Calculated properties

With DFT (PBE), we obtain for GeC (P6̄m2, no. 187) a volume of 11.4 Å³/atom.

Calculations on InAl2 (P-3m1) with SevenNet-l3i5 (machine-learned potential) (remark: doubtful: it relaxed to a cell whose proportions differ from the given one's by over 8%) yield a formation energy of 0.10 eV/atom.

With revTPSS, we obtain for CuCr₂O₄ (Fd3̄m, no. 227) (remark: doubtful) a density of states within about 0.4 eV of the Fermi level of 0.483 states/eV per atom and a spin polarisation near the Fermi level of 99.25 %.

Calculations on CsTlIBr (P4/mmm, no. 123) with DFT-LDA yield a lowest optical phonon at the zone centre (negative if imaginary) of -42.40 cm⁻¹.

Calculations on InGaAs₂ (P3m1, no. 156) with DFT (PBEsol) yield a formation energy of -0.22 eV/atom.

With PET-OMat-S (machine-learned potential), we obtain for LiLaGeP₂ (Pmmm, no. 47) a shear modulus (Hill average) of 28.15 GPa, a Young's modulus (Hill average) of 73.37 GPa, a Poisson's ratio (Hill average) of 0.303, a longitudinal speed of sound in a polycrystal of 4.561 km/s, a transverse speed of sound in a polycrystal of 2.423 km/s and an elastic Debye temperature of 299.9 K.

Calculations on CaVO₂Se (Amm2, no. 38) with DFT (PBE) yield a density of 4.208 g/cm³, a mean distance to the nearest neighbour of 2.131 Å, a lattice constant a of 5.081 Å, a lattice constant b of 5.593 Å, a lattice constant c of 5.609 Å and a mean distance from the V site to its 2 nearest neighbours of 1.760 Å.

With PW91, we obtain for LaScAl₂O₆ (P2₁/c, no. 14) (remark: doubtful: it includes the strain energy of another functional's geometry) a formation energy of -3.19 eV/atom.

Calculations on YScO3 (R32) with hybrid DFT (HSE06) yield a theoretical band gap of 6.23 eV. In the lab, YScO3 (phase not stated) shows a band gap of 5.8 eV (film, co-sputtered on Ge).

Calculations on HfZrBr₄Cl₄ (P2, no. 3) with DFT-LDA (remark: doubtful: it includes the strain energy of another functional's geometry) yield a formation energy of -1.87 eV/atom.

With DFT (PBE), we obtain for TiSiO4 (F-43m) (+1.5% biaxial strain in the (001) plane) (remark: without LO-TO splitting) a highest zone-center phonon of 1041 cm-1.

With DFT (PBE), we obtain for InBi (P4/nmm, no. 129) (uniaxial strain ε = -1.2% along [001]) a mean transverse strain of 0.341 %.